At the an optimally tuned hybrid (PBE-based) level, Zn2NCl (Pna21, no. 33) shows an optimally tuned short-range exact-exchange fraction of 22.8 % and a Wannier spread Ω of the orbital used for tuning of 1.55 Å².
At the an optimally tuned hybrid (PBE-based) level, La2TiO5 (Pnma, no. 62) shows an optimally tuned short-range exact-exchange fraction of 23.9 % and a Wannier spread Ω of the orbital used for tuning of 1.53 Å².
According to an optimally tuned hybrid (PBE-based), monoclinic AlNbO4 has an optimally tuned short-range exact-exchange fraction of 26.0 % and a Wannier spread Ω of the orbital used for tuning of 1.04 Å².
At the an optimally tuned hybrid (PBE-based, from HSE06's permittivity) level, BaCu2O2 (I41/amd, no. 141) (permittivity: HSE06) shows an optimally tuned short-range exact-exchange fraction of 27.6 % and a Wannier spread Ω of the orbital used for tuning of 1.08 Å².
At the an optimally tuned hybrid (PBE-based) level, cubic ZnTe shows an optimally tuned short-range exact-exchange fraction of 31.1 % and a Wannier spread Ω of the orbital used for tuning of 3.74 Å².
At the an optimally tuned hybrid (PBE-based) level, chalcopyrite ZnSiP2 shows an optimally tuned short-range exact-exchange fraction of 23.5 % and a Wannier spread Ω of the orbital used for tuning of 2.97 Å².
According to an optimally tuned hybrid (PBE-based), GeSi2O6 (C2/c) has an optimally tuned short-range exact-exchange fraction of 35.8 % and a Wannier spread Ω of the orbital used for tuning of 1.36 Å².
According to an optimally tuned hybrid (PBE-based), Zn2SnSiP4 (I-4, no. 82) has an optimally tuned short-range exact-exchange fraction of 22.8 % and a Wannier spread Ω of the orbital used for tuning of 3.05 Å².
According to an optimally tuned hybrid (PBE-based), Li2CdSnS4 (Pmn21, no. 31) has an optimally tuned short-range exact-exchange fraction of 31.9 % and a Wannier spread Ω of the orbital used for tuning of 1.92 Å².
At the an optimally tuned hybrid (PBE-based) level, GaAl3N4 (Pm) shows an optimally tuned short-range exact-exchange fraction of 26.3 % and a Wannier spread Ω of the orbital used for tuning of 1.36 Å².
At the an optimally tuned hybrid (PBE-based) level, BeGeSb2 (I-42d, no. 122) shows an optimally tuned short-range exact-exchange fraction of 24.4 % and a Wannier spread Ω of the orbital used for tuning of 3.92 Å².
According to an optimally tuned hybrid (PBE-based), calcite-type InBO3 (R-3c) has an optimally tuned short-range exact-exchange fraction of 29.5 % and a Wannier spread Ω of the orbital used for tuning of 0.96 Å².
According to an optimally tuned hybrid (PBE-based), SrIn2O4 (Pnma, no. 62) has an optimally tuned short-range exact-exchange fraction of 23.6 % and a Wannier spread Ω of the orbital used for tuning of 1.24 Å².
At the an optimally tuned hybrid (PBE-based) level, RbMgSbO4·6H2O (Pmn21, no. 31) shows an optimally tuned short-range exact-exchange fraction of 28.4 % and a Wannier spread Ω of the orbital used for tuning of 2.56 Å².
According to an optimally tuned hybrid (PBE-based), α-Y2TiO5 has an optimally tuned short-range exact-exchange fraction of 27.3 % and a Wannier spread Ω of the orbital used for tuning of 1.22 Å².
According to an optimally tuned hybrid (PBE-based), BaSrO2 (R-3m, no. 166) has an optimally tuned short-range exact-exchange fraction of 24.8 % and a Wannier spread Ω of the orbital used for tuning of 1.53 Å².
At the an optimally tuned hybrid (PBE-based) level, HgAuSeF (P21/m) shows an optimally tuned short-range exact-exchange fraction of 32.9 % and a Wannier spread Ω of the orbital used for tuning of 1.37 Å².
According to an optimally tuned hybrid (PBE-based), CdAs2 (I4122) has an optimally tuned short-range exact-exchange fraction of 22.4 % and a Wannier spread Ω of the orbital used for tuning of 4.38 Å².
At the an optimally tuned hybrid (PBE-based) level, MgZn2Se3 (Cmc21) shows an optimally tuned short-range exact-exchange fraction of 40.6 % and a Wannier spread Ω of the orbital used for tuning of 2.25 Å².
At the an optimally tuned hybrid (PBE-based) level, ferroelectric LiNbO3 (R3c) shows an optimally tuned short-range exact-exchange fraction of 23.1 % and a Wannier spread Ω of the orbital used for tuning of 1.10 Å².
According to an optimally tuned hybrid (PBE-based), Be4Te3Se (P-4m2) has an optimally tuned short-range exact-exchange fraction of 37.4 % and a Wannier spread Ω of the orbital used for tuning of 2.88 Å².
At the an optimally tuned hybrid (PBE-based) level, AgZn2InSe4 (I-42m, no. 121) shows an optimally tuned short-range exact-exchange fraction of 32.3 % and a Wannier spread Ω of the orbital used for tuning of 2.73 Å².
According to an optimally tuned hybrid (PBE-based), ZnGeO3 ilmenite has an optimally tuned short-range exact-exchange fraction of 25.6 % and a Wannier spread Ω of the orbital used for tuning of 0.90 Å².
At the an optimally tuned hybrid (PBE-based) level, monoclinic Ga2Se3 shows an optimally tuned short-range exact-exchange fraction of 32.7 % and a Wannier spread Ω of the orbital used for tuning of 2.47 Å².